Relaxed structures from a DFT study of an adatom of Ni on free-standing monolayer 2H-WTe2

They can include metastable forms and reference structures, such as a clean host or a free molecule. Learned potentials proposed many of the starting structures, and made any amorphous part.

A slab (NiTe72W36, charge +2, net moment 2 μB), relaxed in r2SCAN+rVV10:
109
Lattice="21.2283 0 0 -10.6142 18.3843 0 0 0 20" pbc="T T F"
Te 10.618 2.045 7.649
Te 8.85 5.105 7.647
Te 12.384 5.107 7.648
Te -3.539 8.17 7.649
Te 3.543 8.169 7.647
Te 7.079 8.17 7.647
Te 10.619 8.169 7.646
Te 14.153 8.167 7.65
Te -5.303 11.233 7.648
Te -1.768 11.232 7.648
Te 1.77 11.235 7.648
Te 5.312 11.232 7.646
Te 0.003 14.3 7.647
Te -1.765 17.362 7.649
Te 1.769 17.366 7.649
Te 3.542 2.041 7.67
Te 7.074 2.047 7.663
Te 14.159 2.043 7.665
Te 17.691 2.043 7.675
Te -1.771 5.103 7.669
Te 1.774 5.105 7.67
Te 5.313 5.101 7.668
Te 15.925 5.102 7.663
Te 0.004 8.164 7.663
Te 8.853 11.234 7.669
Te 12.38 11.236 7.662
Te -7.077 14.294 7.675
Te -3.542 14.302 7.66
Te 3.547 14.3 7.665
Te 7.081 14.297 7.67
Te 10.619 14.298 7.669
Te -8.848 17.366 7.75
Te -5.302 17.368 7.674
Te 5.31 17.367 7.668
Te 0.005 2.037 7.753
Te 8.853 17.363 7.754
W -0.001 12.257 9.45
W 3.579 0.027 9.5
W 7.097 0.003 9.462
W 10.614 0.002 9.451
W 17.649 0.026 9.5
W 1.823 3.087 9.499
W 5.301 3.056 9.476
W 8.852 3.066 9.454
W 12.383 3.07 9.454
W 15.926 3.063 9.476
W 19.419 3.085 9.5
W -3.538 6.139 9.462
W -0.001 6.122 9.472
W 3.544 6.139 9.462
W 7.092 6.133 9.454
W 10.614 6.129 9.451
W 14.149 6.125 9.454
W -5.308 9.193 9.451
W -1.773 9.192 9.453
W 1.782 9.196 9.453
W 5.308 9.193 9.451
W 8.85 9.176 9.454
W 12.385 9.187 9.454
W -7.067 12.237 9.462
W 3.543 12.243 9.453
W 7.069 12.248 9.462
W -3.534 12.252 9.453
W 10.619 12.268 9.476
W -5.307 15.321 9.472
W -1.762 15.319 9.453
W 1.767 15.326 9.453
W 5.314 15.327 9.472
W 8.853 15.261 9.499
W 12.38 15.273 9.5
W 3.531 18.377 9.462
W 0.004 -0.001 9.566
Te 7.094 2.047 11.263
Te 10.618 2.043 11.256
Te 14.139 2.043 11.261
Te 3.568 2.056 11.313
Te 17.665 2.058 11.309
Te 0.006 2.171 11.29
Te -1.786 5.149 11.285
Te 5.322 5.119 11.258
Te 8.853 5.107 11.258
Te 12.38 5.11 11.257
Te 15.915 5.119 11.263
Te 1.79 5.151 11.283
Te -3.542 8.183 11.26
Te 0.004 8.184 11.254
Te 3.546 8.182 11.261
Te 7.078 8.171 11.257
Te 10.619 8.165 11.258
Te 14.154 8.168 11.255
Te -5.294 11.224 11.261
Te -1.764 11.234 11.254
Te 1.767 11.237 11.254
Te 5.302 11.224 11.262
Te 8.843 11.217 11.257
Te 12.39 11.219 11.264
Te -7.046 14.257 11.279
Te -3.525 14.292 11.258
Te 0.003 14.296 11.255
Te 3.53 14.29 11.253
Te 7.049 14.26 11.284
Te 10.619 14.268 11.314
Te -8.731 17.298 11.294
Te 8.738 17.296 11.287
Te -5.255 17.359 11.28
Te -1.753 17.358 11.26
Te 1.757 17.361 11.26
Te 5.262 17.358 11.286
Ni 0 0.001 12.354

A slab (NiTe72W36, charge +2), relaxed in r2SCAN+rVV10:
109
Lattice="21.2283 0 0 -10.6142 18.3843 0 0 0 20" pbc="T T F"
Te 3.536 2.036 7.744
Te 7.067 2.042 7.731
Te 10.616 2.041 7.719
Te 14.161 2.04 7.733
Te 17.692 2.039 7.743
Te -1.768 5.089 7.749
Te 1.767 5.092 7.745
Te 5.309 5.1 7.733
Te 8.847 5.102 7.713
Te 12.379 5.105 7.713
Te 15.922 5.099 7.733
Te -3.541 8.168 7.714
Te 0.001 8.163 7.726
Te 3.539 8.166 7.713
Te 7.074 8.169 7.715
Te 10.616 8.171 7.713
Te 14.153 8.166 7.717
Te -5.305 11.236 7.714
Te -1.769 11.228 7.714
Te 1.767 11.232 7.716
Te 5.309 11.236 7.714
Te 8.853 11.236 7.734
Te 12.375 11.239 7.732
Te -7.083 14.3 7.744
Te -3.548 14.3 7.727
Te 0.002 14.299 7.718
Te 3.547 14.298 7.727
Te 7.083 14.304 7.742
Te 10.616 14.305 7.744
Te -5.314 17.368 7.748
Te -1.768 17.357 7.712
Te 1.767 17.36 7.713
Te 5.319 17.369 7.749
Te 0.003 2.018 7.823
Te -8.869 17.374 7.827
Te 8.87 17.371 7.83
W 5.296 3.061 9.545
W 8.845 3.064 9.521
W 12.386 3.069 9.521
W 15.929 3.061 9.546
W -3.541 6.141 9.529
W -0.001 6.132 9.541
W 3.541 6.136 9.529
W 7.091 6.129 9.521
W 10.61 6.132 9.517
W 14.141 6.122 9.521
W -5.307 9.196 9.517
W -1.776 9.187 9.52
W 1.779 9.191 9.52
W 5.302 9.196 9.517
W 8.845 9.177 9.521
W 12.386 9.184 9.521
W -7.068 12.239 9.528
W -3.532 12.248 9.52
W 3.537 12.244 9.52
W 7.07 12.248 9.529
W -0.004 12.256 9.517
W 10.613 12.272 9.545
W -5.31 15.32 9.542
W -1.769 15.317 9.52
W 1.773 15.322 9.521
W 5.306 15.319 9.542
W -3.513 18.38 9.529
W -0.004 18.379 9.518
W 3.518 18.375 9.53
W 3.564 0.027 9.573
W 17.669 0.035 9.574
W 1.816 3.069 9.573
W 19.416 3.059 9.573
W 8.854 15.267 9.573
W 12.377 15.276 9.572
W 0.001 0.009 9.65
Te 7.088 2.042 11.33
Te 10.615 2.04 11.319
Te 14.139 2.041 11.329
Te -1.788 5.138 11.344
Te 1.787 5.141 11.347
Te 5.319 5.118 11.328
Te 8.851 5.105 11.325
Te 12.375 5.108 11.325
Te 15.912 5.118 11.329
Te -3.544 8.181 11.329
Te 0.001 8.184 11.327
Te 3.543 8.179 11.329
Te 7.072 8.17 11.322
Te 10.616 8.167 11.325
Te 14.155 8.167 11.321
Te -5.296 11.226 11.328
Te -1.766 11.23 11.323
Te 1.764 11.234 11.321
Te 5.3 11.226 11.328
Te 8.842 11.218 11.326
Te 12.386 11.221 11.328
Te -7.052 14.259 11.348
Te -3.529 14.289 11.327
Te 0.002 14.296 11.32
Te 3.528 14.287 11.327
Te -5.262 17.362 11.346
Te -1.755 17.354 11.331
Te 1.753 17.357 11.331
Te 5.267 17.362 11.346
Te 3.562 2.052 11.387
Te 17.666 2.055 11.39
Te 0.003 2.199 11.424
Te 7.052 14.262 11.351
Te 10.617 14.275 11.387
Te -8.711 17.283 11.421
Te 8.714 17.282 11.418
Ni 0 0.003 12.288

A slab (NiTe72W36, charge +2, net moment 2 μB), relaxed in r2SCAN+rVV10:
109
Lattice="21.2283 0 0 -10.6142 18.3843 0 0 0 20" pbc="T T F"
Te -3.542 8.174 7.649
Te 3.543 8.174 7.65
Te 10.615 8.172 7.648
Te -5.306 11.236 7.65
Te 1.769 11.239 7.649
Te 5.31 11.238 7.648
Te 0.001 14.305 7.65
Te 3.538 2.045 7.676
Te 7.068 2.049 7.666
Te 10.613 2.048 7.653
Te 14.157 2.047 7.666
Te 17.689 2.047 7.676
Te -1.772 5.108 7.67
Te 1.77 5.11 7.671
Te 5.308 5.105 7.671
Te 8.846 5.107 7.65
Te 12.379 5.109 7.65
Te 15.921 5.106 7.666
Te 0.002 8.17 7.665
Te 7.077 8.174 7.65
Te 14.15 8.17 7.651
Te -1.769 11.237 7.65
Te 8.853 11.239 7.671
Te 12.378 11.239 7.666
Te -7.078 14.297 7.677
Te -3.544 14.305 7.662
Te 3.546 14.304 7.665
Te 7.079 14.302 7.673
Te 10.617 14.303 7.67
Te -5.305 17.371 7.676
Te -1.768 17.366 7.652
Te 1.767 17.369 7.651
Te 5.308 17.373 7.671
Te 0.001 2.042 7.756
Te -8.852 17.368 7.753
Te 8.851 17.368 7.757
W 3.575 0.028 9.504
W 7.093 0.005 9.465
W 10.612 0.006 9.454
W 14.14 -0.001 9.464
W 17.649 0.032 9.502
W 1.818 3.095 9.502
W 5.298 3.061 9.479
W 8.845 3.069 9.457
W 12.382 3.071 9.457
W 15.925 3.066 9.478
W 19.414 3.092 9.502
W -3.539 6.144 9.463
W -0.002 6.127 9.473
W 3.538 6.144 9.464
W 7.088 6.135 9.457
W 10.611 6.134 9.453
W 14.143 6.129 9.456
W -5.31 9.197 9.453
W -1.778 9.196 9.455
W 1.782 9.2 9.455
W 5.307 9.199 9.453
W 8.847 9.181 9.456
W 12.382 9.187 9.456
W -7.068 12.241 9.464
W 3.54 12.248 9.455
W -3.536 12.254 9.455
W -0.001 12.262 9.452
W 7.068 12.251 9.464
W 10.618 12.276 9.478
W -5.307 15.327 9.475
W -1.766 15.322 9.456
W 1.766 15.328 9.455
W 5.312 15.332 9.474
W 8.853 15.265 9.501
W 12.378 15.275 9.502
W 0.001 0.004 9.571
Te 7.089 2.049 11.267
Te 10.614 2.047 11.257
Te 14.138 2.047 11.264
Te 3.563 2.059 11.314
Te 17.663 2.063 11.312
Te 0.001 2.178 11.292
Te 5.317 5.123 11.261
Te 8.85 5.11 11.26
Te 12.376 5.112 11.259
Te 15.912 5.123 11.263
Te -1.788 5.155 11.287
Te 1.786 5.157 11.288
Te -3.545 8.186 11.262
Te 0.002 8.189 11.255
Te 3.545 8.187 11.263
Te 7.075 8.175 11.259
Te 10.615 8.168 11.261
Te 14.152 8.171 11.257
Te -5.296 11.227 11.263
Te -1.766 11.238 11.256
Te 1.766 11.241 11.257
Te 5.3 11.23 11.264
Te 8.843 11.222 11.259
Te 12.388 11.222 11.264
Te -7.046 14.259 11.282
Te -3.527 14.294 11.261
Te 0.002 14.301 11.257
Te 3.529 14.294 11.256
Te 7.048 14.264 11.285
Te 10.617 14.273 11.318
Te -8.734 17.3 11.298
Te 8.735 17.299 11.291
Te -5.258 17.362 11.284
Te -1.755 17.362 11.263
Te 1.755 17.365 11.263
Te 5.26 17.363 11.287
Ni -0.003 0.007 12.352

A slab (NiTe72W36, charge +1, net moment 1 μB), relaxed in r2SCAN+rVV10:
109
Lattice="21.2283 0 0 -10.6142 18.3843 0 0 0 20" pbc="T T F"
Te 3.54 2.043 7.683
Te 7.074 2.048 7.671
Te 10.615 2.047 7.657
Te 14.156 2.047 7.672
Te 17.69 2.044 7.681
Te -1.775 5.106 7.68
Te 1.773 5.105 7.678
Te 5.31 5.102 7.672
Te 8.847 5.11 7.656
Te 12.381 5.11 7.654
Te 15.919 5.104 7.671
Te -3.54 8.172 7.655
Te 0.001 8.162 7.668
Te 3.542 8.17 7.657
Te 7.079 8.171 7.657
Te 10.614 8.172 7.654
Te 14.15 8.172 7.659
Te -5.306 11.233 7.655
Te -1.768 11.233 7.656
Te 1.77 11.233 7.654
Te 5.308 11.234 7.654
Te 8.85 11.239 7.672
Te 12.38 11.238 7.671
Te -7.075 14.297 7.68
Te -3.541 14.302 7.668
Te 0.001 14.299 7.655
Te 3.545 14.303 7.669
Te 7.08 14.297 7.678
Te 10.617 14.299 7.68
Te -5.302 17.368 7.679
Te -1.765 17.366 7.656
Te 1.769 17.365 7.654
Te 5.307 17.368 7.678
Te 0 2.037 7.758
Te -8.847 17.365 7.757
Te 8.851 17.366 7.76
W 3.581 0.025 9.505
W 7.093 0.002 9.467
W 10.618 0.003 9.456
W 17.648 0.029 9.505
W 1.811 3.087 9.505
W 5.304 3.061 9.482
W 8.85 3.071 9.46
W 12.38 3.073 9.46
W 15.928 3.063 9.481
W 19.416 3.086 9.506
W -3.546 6.143 9.467
W 0.001 6.123 9.478
W 3.544 6.138 9.468
W 7.083 6.131 9.46
W 10.615 6.131 9.457
W 14.144 6.129 9.46
W -5.306 9.193 9.457
W -1.773 9.192 9.458
W 1.775 9.194 9.458
W 5.31 9.194 9.456
W 8.849 9.187 9.459
W 12.378 9.189 9.46
W -7.066 12.244 9.467
W 3.539 12.249 9.457
W 7.067 12.247 9.466
W -3.537 12.251 9.458
W 0.002 12.256 9.454
W 10.616 12.265 9.481
W -5.306 15.324 9.477
W -1.762 15.324 9.458
W 1.765 15.325 9.457
W 5.313 15.324 9.477
W 8.85 15.268 9.504
W 12.384 15.272 9.505
W 3.525 18.382 9.467
W 0.003 0 9.571
Te 7.094 2.047 11.267
Te 10.616 2.045 11.258
Te 14.137 2.047 11.264
Te 3.565 2.057 11.312
Te 17.664 2.059 11.314
Te 0.001 2.173 11.296
Te 5.319 5.119 11.266
Te 8.851 5.112 11.261
Te 12.378 5.112 11.262
Te 15.909 5.121 11.266
Te -1.791 5.152 11.285
Te 1.789 5.151 11.288
Te -3.543 8.184 11.265
Te 0.001 8.182 11.26
Te 3.545 8.183 11.262
Te 7.078 8.172 11.259
Te 10.614 8.168 11.262
Te 14.151 8.173 11.257
Te -5.296 11.225 11.264
Te -1.764 11.235 11.257
Te 1.768 11.235 11.258
Te 5.298 11.226 11.264
Te 8.84 11.222 11.264
Te 12.389 11.222 11.266
Te -7.043 14.26 11.286
Te -3.523 14.292 11.26
Te 0.002 14.296 11.257
Te 3.527 14.293 11.258
Te 7.048 14.26 11.286
Te 10.617 14.269 11.314
Te -8.73 17.298 11.296
Te 8.734 17.297 11.293
Te -5.254 17.359 11.286
Te -1.752 17.362 11.263
Te 1.757 17.361 11.264
Te 5.259 17.358 11.287
Ni 0 0 12.346

A slab (NiTe72W36), relaxed in r2SCAN+rVV10:
109
Lattice="21.2283 0 0 -10.6142 18.3843 0 0 0 20" pbc="T T F"
Te 7.071 2.049 7.741
Te 10.617 2.048 7.732
Te 14.162 2.049 7.743
Te 5.308 5.103 7.746
Te 8.848 5.111 7.728
Te 12.386 5.111 7.725
Te 15.926 5.104 7.745
Te -3.535 8.174 7.725
Te 0.003 8.166 7.742
Te 3.54 8.173 7.728
Te 7.08 8.174 7.727
Te 10.617 8.175 7.731
Te 14.155 8.174 7.73
Te -5.305 11.24 7.73
Te -1.767 11.238 7.728
Te 1.772 11.238 7.725
Te 5.31 11.238 7.73
Te 8.853 11.244 7.743
Te 12.38 11.244 7.74
Te -3.543 14.307 7.736
Te 0.002 14.303 7.73
Te 3.547 14.307 7.739
Te -1.767 17.368 7.727
Te 1.771 17.368 7.724
Te 0.002 2.02 7.838
Te 3.535 2.043 7.761
Te 17.698 2.044 7.757
Te -1.766 5.1 7.756
Te 1.771 5.1 7.754
Te -7.082 14.308 7.756
Te 7.086 14.307 7.752
Te 10.616 14.309 7.763
Te -8.865 17.379 7.832
Te -5.313 17.372 7.758
Te 5.317 17.371 7.756
Te 8.868 17.379 7.835
W 7.094 0.005 9.537
W 10.618 0 9.527
W 14.138 0.002 9.536
W 8.847 3.072 9.53
W 12.385 3.075 9.53
W -3.538 6.147 9.537
W 3.542 6.144 9.538
W 7.085 6.135 9.531
W 10.619 6.129 9.527
W 14.147 6.133 9.53
W -5.301 9.194 9.527
W -1.773 9.198 9.529
W 1.776 9.201 9.529
W 5.31 9.194 9.527
W 8.846 9.192 9.53
W 12.386 9.195 9.53
W -7.069 12.25 9.537
W -3.534 12.26 9.529
W 0.004 12.257 9.526
W 3.537 12.256 9.529
W 7.072 12.252 9.537
W -1.767 15.326 9.529
W 1.769 15.329 9.529
W 5.311 15.322 9.549
W 3.565 0.028 9.579
W 17.663 0.031 9.578
W 1.808 3.083 9.58
W 5.306 3.062 9.554
W 15.931 3.063 9.553
W 19.423 3.079 9.579
W 0.004 6.128 9.551
W 10.618 12.263 9.553
W -5.303 15.321 9.55
W 8.851 15.286 9.579
W 12.379 15.29 9.579
W 0.003 -0.001 9.656
Te 7.091 2.048 11.338
Te 10.617 2.046 11.324
Te 14.142 2.048 11.335
Te 5.317 5.12 11.334
Te 8.851 5.113 11.329
Te 12.383 5.113 11.332
Te 15.917 5.121 11.333
Te -3.538 8.186 11.335
Te 0.003 8.187 11.33
Te 3.544 8.186 11.333
Te 7.078 8.175 11.33
Te 10.617 8.171 11.326
Te 14.156 8.175 11.327
Te -5.296 11.231 11.33
Te -1.764 11.24 11.327
Te 1.769 11.24 11.33
Te 5.301 11.23 11.33
Te 8.842 11.227 11.335
Te 12.391 11.227 11.338
Te -3.525 14.297 11.335
Te 0.002 14.3 11.324
Te 3.529 14.297 11.331
Te -1.755 17.364 11.333
Te 1.76 17.364 11.335
Te 3.56 2.057 11.385
Te 17.673 2.057 11.387
Te 0.002 2.199 11.427
Te -1.785 5.146 11.353
Te 1.79 5.146 11.356
Te -7.052 14.268 11.353
Te 7.055 14.268 11.355
Te 10.616 14.281 11.382
Te -8.707 17.288 11.432
Te 8.71 17.288 11.427
Te -5.263 17.365 11.35
Te 5.267 17.365 11.35
Ni 0 0 12.276

A slab (NiTe72W36, charge +1, net moment 1 μB), relaxed in HSE06:
109
Lattice="21.1208 0 0 -10.5604 18.2912 0 0 0 20" pbc="T T F"
Te 3.518 2.03 7.727
Te 7.034 2.033 7.717
Te 10.56 2.033 7.707
Te 14.088 2.033 7.719
Te 17.603 2.028 7.726
Te -1.758 5.072 7.725
Te 1.76 5.071 7.725
Te 5.28 5.077 7.717
Te 8.803 5.081 7.705
Te 12.319 5.079 7.703
Te 15.841 5.075 7.717
Te -3.52 8.129 7.702
Te 0.001 8.125 7.713
Te 3.522 8.131 7.705
Te 7.04 8.128 7.706
Te 10.56 8.13 7.704
Te 14.082 8.128 7.705
Te -5.28 11.179 7.702
Te -1.757 11.179 7.705
Te 1.76 11.178 7.707
Te 5.279 11.18 7.705
Te 8.806 11.182 7.72
Te 12.315 11.18 7.717
Te -7.046 14.23 7.724
Te -3.526 14.229 7.714
Te 0.001 14.228 7.707
Te 3.528 14.23 7.719
Te 7.046 14.229 7.728
Te 10.559 14.231 7.726
Te -5.288 17.281 7.726
Te -1.757 17.274 7.703
Te 1.759 17.272 7.704
Te 5.286 17.28 7.729
Te -0.001 2.004 7.806
Te -8.827 17.287 7.807
Te 8.826 17.288 7.81
W 3.545 0.026 9.545
W 10.562 -0.001 9.503
W 17.572 0.025 9.548
W 5.275 3.048 9.523
W 15.85 3.047 9.524
W 1.798 3.058 9.545
W 8.8 3.052 9.505
W 12.319 3.051 9.506
W 19.32 3.06 9.545
W -3.522 6.107 9.508
W 0.002 6.1 9.52
W 3.522 6.108 9.51
W 7.047 6.096 9.506
W 10.563 6.1 9.503
W 14.072 6.097 9.505
W -5.277 9.15 9.501
W -1.765 9.147 9.504
W 1.765 9.145 9.506
W 8.799 9.139 9.506
W 12.321 9.138 9.505
W 5.281 9.15 9.504
W -7.034 12.185 9.509
W -3.518 12.187 9.504
W 0.002 12.197 9.505
W 3.518 12.188 9.508
W 7.032 12.184 9.513
W 10.563 12.206 9.524
W -5.281 15.245 9.52
W -1.759 15.244 9.505
W 1.758 15.243 9.508
W 5.285 15.246 9.525
W 8.806 15.201 9.548
W 12.314 15.2 9.545
W -3.505 18.286 9.509
W 3.504 18.287 9.512
W 0.002 0.003 9.635
Te 7.05 2.032 11.307
Te 10.56 2.033 11.301
Te 14.072 2.034 11.307
Te -1.776 5.114 11.321
Te 1.777 5.112 11.322
Te 5.286 5.09 11.307
Te 8.805 5.082 11.303
Te 12.317 5.081 11.304
Te 15.834 5.091 11.306
Te -3.524 8.138 11.305
Te -0.001 8.141 11.305
Te 3.525 8.139 11.307
Te 7.039 8.128 11.303
Te 10.561 8.127 11.304
Te 14.084 8.129 11.3
Te -5.274 11.172 11.306
Te -1.757 11.179 11.303
Te 1.757 11.177 11.305
Te 5.273 11.171 11.31
Te 8.798 11.168 11.307
Te 12.325 11.167 11.306
Te -7.019 14.194 11.322
Te -3.513 14.22 11.304
Te -0.001 14.226 11.305
Te 3.513 14.221 11.307
Te 7.021 14.194 11.327
Te -5.244 17.275 11.321
Te -1.749 17.273 11.307
Te 1.749 17.272 11.31
Te 5.243 17.276 11.325
Te 3.54 2.042 11.352
Te 17.582 2.042 11.354
Te -0.001 2.182 11.386
Te 10.561 14.207 11.354
Te -8.672 17.198 11.386
Te 8.674 17.201 11.387
Ni 0.003 0.002 12.298

A slab (NiTe72W36), relaxed in HSE06:
109
Lattice="21.1208 0 0 -10.5604 18.2912 0 0 0 20" pbc="T T F"
Te 3.516 2.03 7.733
Te 7.035 2.035 7.718
Te 10.561 2.034 7.707
Te 14.087 2.035 7.721
Te 17.605 2.03 7.733
Te -1.761 5.072 7.73
Te 1.76 5.072 7.727
Te 5.279 5.075 7.718
Te 8.801 5.081 7.706
Te 12.32 5.081 7.705
Te 15.842 5.075 7.719
Te -3.52 8.129 7.704
Te 0 8.122 7.715
Te 3.52 8.13 7.705
Te 7.042 8.129 7.706
Te 10.561 8.129 7.705
Te 14.08 8.129 7.709
Te -5.28 11.178 7.704
Te -1.76 11.178 7.706
Te 1.761 11.178 7.705
Te 5.28 11.178 7.703
Te 8.805 11.182 7.72
Te 12.316 11.182 7.719
Te -7.049 14.231 7.73
Te -3.527 14.23 7.715
Te 0 14.227 7.705
Te 3.527 14.231 7.717
Te 7.048 14.231 7.729
Te 10.561 14.231 7.731
Te -5.288 17.28 7.728
Te -1.76 17.275 7.705
Te 1.76 17.275 7.704
Te 5.288 17.28 7.729
Te -0.001 2.004 7.809
Te -8.826 17.289 7.809
Te 8.825 17.289 7.811
W 3.548 0.023 9.547
W 7.052 -0.001 9.51
W 10.561 -0.001 9.502
W 17.571 0.025 9.549
W 5.277 3.046 9.524
W 15.847 3.046 9.526
W 1.794 3.062 9.547
W 8.803 3.051 9.505
W 12.317 3.053 9.506
W 19.326 3.06 9.548
W -3.526 6.11 9.511
W 0.001 6.096 9.522
W 3.524 6.108 9.51
W 7.044 6.098 9.505
W 10.561 6.098 9.503
W 14.076 6.097 9.506
W -5.278 9.147 9.502
W -1.763 9.146 9.504
W 1.762 9.148 9.503
W 5.28 9.147 9.501
W 8.802 9.14 9.505
W 12.317 9.142 9.505
W -7.032 12.183 9.511
W -3.521 12.191 9.504
W 0.001 12.195 9.501
W 3.52 12.189 9.504
W 7.031 12.185 9.51
W 10.562 12.201 9.525
W -5.281 15.244 9.522
W -1.757 15.244 9.504
W 1.756 15.245 9.504
W 5.283 15.244 9.522
W 8.808 15.204 9.548
W 12.312 15.206 9.548
W 3.508 18.288 9.511
W 0.001 0.001 9.636
Te 3.538 2.043 11.35
Te 7.052 2.033 11.306
Te 10.56 2.032 11.3
Te 14.069 2.033 11.306
Te -1.778 5.115 11.321
Te 1.778 5.114 11.323
Te 5.287 5.09 11.306
Te 8.803 5.083 11.301
Te 12.317 5.083 11.303
Te 15.834 5.091 11.308
Te -3.523 8.14 11.305
Te 0 8.14 11.304
Te 3.523 8.14 11.303
Te 7.04 8.13 11.299
Te 10.56 8.126 11.303
Te 14.081 8.13 11.299
Te -5.273 11.17 11.305
Te -1.758 11.179 11.299
Te 1.758 11.179 11.3
Te 5.273 11.17 11.305
Te 8.795 11.168 11.305
Te 12.325 11.168 11.307
Te -7.021 14.195 11.321
Te -3.511 14.221 11.304
Te 0 14.224 11.3
Te 3.511 14.221 11.302
Te 7.021 14.194 11.323
Te -5.243 17.274 11.322
Te -1.75 17.273 11.304
Te 1.749 17.272 11.305
Te 5.242 17.274 11.324
Te 17.583 2.043 11.354
Te 0.001 2.181 11.389
Te 10.561 14.205 11.353
Te -8.672 17.201 11.39
Te 8.672 17.2 11.388
Ni -0.001 0.001 12.297

A slab (NiTe72W36, charge -1, net moment 1 μB), relaxed in r2SCAN+rVV10:
109
Lattice="21.2283 0 0 -10.6142 18.3843 0 0 0 20" pbc="T T F"
Te 10.614 2.048 7.731
Te 7.068 2.05 7.746
Te 14.159 2.05 7.748
Te 5.305 5.103 7.749
Te 8.844 5.111 7.734
Te 12.383 5.111 7.733
Te 15.922 5.104 7.748
Te -3.539 8.175 7.732
Te -0.001 8.167 7.74
Te 3.538 8.174 7.734
Te 7.076 8.175 7.729
Te 10.613 8.176 7.735
Te 14.151 8.175 7.73
Te -5.309 11.239 7.734
Te -1.771 11.239 7.734
Te 1.769 11.239 7.732
Te 5.307 11.24 7.734
Te 8.851 11.244 7.748
Te 12.376 11.244 7.746
Te -3.546 14.307 7.738
Te -0.001 14.305 7.734
Te 3.544 14.307 7.739
Te -1.77 17.368 7.733
Te 1.769 17.368 7.732
Te -0.001 2.025 7.841
Te 3.533 2.045 7.757
Te 17.693 2.045 7.755
Te -1.769 5.102 7.76
Te 1.767 5.102 7.758
Te -7.085 14.309 7.76
Te 7.083 14.309 7.759
Te 10.613 14.308 7.757
Te -8.866 17.379 7.839
Te -5.317 17.372 7.761
Te 5.315 17.372 7.761
Te 8.864 17.379 7.841
W 7.088 0.005 9.538
W 10.615 0.006 9.527
W 14.138 0.004 9.537
W 8.849 3.069 9.531
W 12.377 3.07 9.531
W -3.544 6.145 9.538
W 3.541 6.143 9.538
W 7.079 6.139 9.531
W 10.614 6.132 9.528
W 14.147 6.138 9.531
W -5.309 9.194 9.528
W -1.77 9.196 9.53
W 1.768 9.197 9.53
W 5.31 9.194 9.528
W 8.841 9.191 9.531
W 12.386 9.192 9.531
W -7.071 12.25 9.538
W -3.539 12.263 9.53
W 0 12.26 9.527
W 3.536 12.262 9.53
W 7.069 12.252 9.538
W -1.772 15.324 9.53
W 1.77 15.326 9.53
W 3.566 0.038 9.579
W 17.659 0.04 9.578
W 1.813 3.08 9.579
W 5.298 3.062 9.553
W 15.931 3.062 9.553
W 19.412 3.079 9.579
W 0 6.136 9.55
W 10.615 12.271 9.553
W -5.303 15.321 9.55
W 5.303 15.321 9.55
W 8.857 15.281 9.579
W 12.369 15.283 9.579
W 0 0.004 9.653
Te 7.087 2.05 11.333
Te 10.614 2.046 11.327
Te 14.14 2.049 11.332
Te -1.788 5.147 11.349
Te 5.314 5.121 11.331
Te 8.847 5.113 11.325
Te 12.38 5.113 11.326
Te 15.913 5.121 11.331
Te -3.542 8.186 11.33
Te -0.001 8.188 11.332
Te 3.541 8.186 11.328
Te 7.075 8.176 11.329
Te 10.614 8.172 11.324
Te 14.152 8.176 11.328
Te -5.3 11.231 11.327
Te -1.768 11.24 11.323
Te 1.767 11.24 11.324
Te 5.299 11.231 11.328
Te 8.84 11.228 11.331
Te 12.387 11.228 11.333
Te -7.055 14.27 11.348
Te -3.528 14.297 11.335
Te -0.001 14.302 11.322
Te 3.527 14.297 11.333
Te 7.053 14.27 11.35
Te -5.268 17.365 11.348
Te -1.758 17.365 11.328
Te 1.757 17.365 11.329
Te 5.266 17.365 11.348
Te 3.557 2.059 11.388
Te 17.669 2.059 11.389
Te -0.001 2.202 11.418
Te 1.786 5.147 11.35
Te 10.613 14.281 11.387
Te -8.712 17.29 11.421
Te 8.71 17.291 11.42
Ni -0.001 0.004 12.271
